Simulation summary

* ScMoSnN (space group P6$_{3}$mc, hexagonal): MACE-MPA-0 (machine-learned potential) Voigt–Reuss–Hill shear modulus 57.62 GPa, Hill Young's modulus E$_{H}$ 149.2 GPa, second-order elastic constant C$_{11}$ 182.7 GPa, second-order elastic constant C$_{12}$ 81.54 GPa, second-order elastic constant C$_{13}$ 85.88 GPa, second-order elastic constant C$_{33}$ 228.2 GPa
* Ga3BP4 (space group Amm2): GFN1-xTB (tight binding) Voigt–Reuss–Hill shear modulus 39.78 GPa, Hill Young's modulus E$_{H}$ 102.9 GPa, Poisson's ratio (Hill) 0.293, H$_{V}$ (empirical estimate) 6.007 GPa, longitudinal wave velocity of the polycrystalline aggregate 6.159 km/s, transverse sound velocity v$_{t}$ of the polycrystalline aggregate 3.330 km/s
* FrRuF6 (space group R-3m): HSE03 Voigt–Reuss–Hill shear modulus 4.87 GPa, Hill Young's modulus E$_{H}$ 12.77 GPa, second-order elastic constant C$_{11}$ 20.81 GPa, second-order elastic constant C$_{12}$ 8.71 GPa, second-order elastic constant C$_{13}$ 5.18 GPa, second-order elastic constant C$_{33}$ 21.23 GPa
* CaRh2GaGe (space group I4mm): PET-OMat-S (machine-learned potential) Voigt–Reuss–Hill shear modulus 43.89 GPa, Hill Young's modulus E$_{H}$ 114.0 GPa, second-order elastic constant C$_{11}$ 150.4 GPa, second-order elastic constant C$_{12}$ 62.43 GPa, second-order elastic constant C$_{13}$ 70.68 GPa, second-order elastic constant C$_{33}$ 138.5 GPa
* MnSn$_{4}$ (space group Fmmm, orthorhombic): PET-OMat-S (machine-learned potential) Voigt–Reuss–Hill shear modulus 30.63 GPa, Hill Young's modulus E$_{H}$ 67.58 GPa, Poisson's ratio (Hill) 0.103, longitudinal wave velocity of the polycrystalline aggregate 3.123 km/s, transverse sound velocity v$_{t}$ of the polycrystalline aggregate 2.078 km/s, θ$_{D}$^el 231.9 K
* ScBi$_{2}$SbSe$_{2}$Te$_{4}$ (space group Pm, monoclinic): SevenNet-0+D3(BJ) (machine-learned potential) Voigt–Reuss–Hill shear modulus 9.98 GPa, Hill Young's modulus E$_{H}$ 27.34 GPa, highest zone-center phonon frequency of the computed cell 185.4 cm-1, ΔH$_{mix}$ relative to ScSb$_{3}$Se$_{2}$Te$_{4}$ (Pm) and ScBi$_{3}$Se$_{2}$Te$_{4}$ (Pm) 1.295 meV/atom, Poisson's ratio (Hill) 0.370
* CdHgZn$_{2}$Te$_{4}$ (space group Cm, monoclinic): B3LYP Voigt–Reuss–Hill shear modulus 18.49 GPa, Hill Young's modulus E$_{H}$ 47.66 GPa, highest zone-center phonon frequency of the computed cell 160.6 cm-1, Poisson's ratio (Hill) 0.289, longitudinal wave velocity of the polycrystalline aggregate 3.257 km/s, transverse sound velocity v$_{t}$ of the polycrystalline aggregate 1.775 km/s
* Cr$_{2}$FeCo$_{3}$Ga$_{2}$C$_{2}$ (space group Fmmm, orthorhombic): SevenNet-0 (machine-learned potential) Voigt–Reuss–Hill shear modulus 63.05 GPa, Hill Young's modulus E$_{H}$ 170.5 GPa, highest zone-center phonon frequency of the computed cell 610.6 cm-1, ΔH$_{mix}$ relative to CrCo$_{2}$GaC (P4/mmm) and CrFe$_{2}$GaC (P4/mmm) -0.338 meV/atom, Poisson's ratio (Hill) 0.352, longitudinal wave velocity of the polycrystalline aggregate 6.010 km/s
* Zn2ScIn3O8 (space group R-3m): MACE-MPA-0 (machine-learned potential) Voigt–Reuss–Hill shear modulus 58.54 GPa, Hill Young's modulus E$_{H}$ 154.0 GPa, second-order elastic constant C$_{11}$ 227.3 GPa, second-order elastic constant C$_{12}$ 100.0 GPa, second-order elastic constant C$_{13}$ 92.49 GPa, second-order elastic constant C$_{33}$ 227.3 GPa
* FeIr4 (space group R-3m): SevenNet-l3i5 (machine-learned potential) Voigt–Reuss–Hill shear modulus 102.1 GPa, Hill Young's modulus E$_{H}$ 271.8 GPa, second-order elastic constant C$_{11}$ 488.9 GPa, second-order elastic constant C$_{12}$ 219.9 GPa, second-order elastic constant C$_{13}$ 148.9 GPa, second-order elastic constant C$_{33}$ 427.5 GPa
* TiNi$_{4}$Cu (space group F-43m, cubic): SevenNet-0 (machine-learned potential) Voigt–Reuss–Hill shear modulus 58.04 GPa, Hill Young's modulus E$_{H}$ 157.5 GPa, second-order elastic constant C$_{11}$ 230.8 GPa, second-order elastic constant C$_{12}$ 158.7 GPa, second-order elastic constant C$_{44}$ 79.93 GPa, Poisson's ratio (Hill) 0.356
* Ru$_{3}$As$_{10}$P$_{2}$ (space group P-1, triclinic): DFT-PBEsol Voigt–Reuss–Hill shear modulus 78.29 GPa, Hill Young's modulus E$_{H}$ 194.7 GPa, highest zone-center phonon frequency of the computed cell 388.0 cm-1, ΔH$_{mix}$ relative to RuP$_{4}$ (P-1) and RuAs$_{4}$ (P-1) 23.15 meV/atom, Poisson's ratio (Hill) 0.244, longitudinal wave velocity of the polycrystalline aggregate 5.830 km/s
* Ti4SiC2Sb (space group P-6m2): SevenNet-l3i5 (machine-learned potential) Voigt–Reuss–Hill shear modulus 64.23 GPa, Hill Young's modulus E$_{H}$ 167.7 GPa, second-order elastic constant C$_{11}$ 226.7 GPa, second-order elastic constant C$_{12}$ 101.2 GPa, second-order elastic constant C$_{13}$ 100.8 GPa, second-order elastic constant C$_{33}$ 231.8 GPa
* CaLaAuCu (space group P3m1, trigonal): PET-OMat-S (machine-learned potential) Voigt–Reuss–Hill shear modulus 17.18 GPa, Hill Young's modulus E$_{H}$ 46.31 GPa, second-order elastic constant C$_{11}$ 70.69 GPa, second-order elastic constant C$_{12}$ 41.59 GPa, second-order elastic constant C$_{13}$ 35.53 GPa, second-order elastic constant C$_{33}$ 91.87 GPa
* PtPdGeSi (space group Pmn21): MACE-MPA-0 (machine-learned potential) Voigt–Reuss–Hill shear modulus 50.41 GPa, Hill Young's modulus E$_{H}$ 135.4 GPa, Poisson's ratio (Hill) 0.343, longitudinal wave velocity of the polycrystalline aggregate 4.463 km/s, transverse sound velocity v$_{t}$ of the polycrystalline aggregate 2.183 km/s, θ$_{D}$^el 291.0 K
* Cu$_{6}$ZnGa (space group P-6m2, hexagonal): PET-MAD-S 1.6 (machine-learned potential) Voigt–Reuss–Hill shear modulus 55.94 GPa, Hill Young's modulus E$_{H}$ 146.7 GPa, second-order elastic constant C$_{11}$ 212.1 GPa, second-order elastic constant C$_{12}$ 106.2 GPa, second-order elastic constant C$_{13}$ 73.20 GPa, second-order elastic constant C$_{33}$ 237.9 GPa